DFT results

Task: estimate the transition-state theory on optB88-vdW//r²SCAN+rVV10 result for the reaction O-[C3H9Si]* + MoOCl4 → O-MoOCl3* + [C3H9Si]Cl at a full inhibitor layer of (dimethylamino)trimethylsilane (bound by SiMe3(NMe2) + H* → SiC3H9* + C2H7N; 2.8 per nm²), less one molecule per cell, on a-SiO$_{2}$ slab with 4.1 surface OH per nm² (1.45 nm² periodic slab, gas held at 10 Pa) (remark: not checked against measurements; from a constrained structure, not a true saddle; one patch of a glass that a learned potential made; the slab has a lower form; with estimated vibrations).
Answer: log10(r$_{net}$ / s⁻¹) per site at 250 °C, competing reactions neglected -12.1, log10(r$_{net}$ / s⁻¹) per site at 400 °C, competing reactions neglected -9.5 and log10(r$_{net}$ / s⁻¹) per site at 550 °C, competing reactions neglected -7.8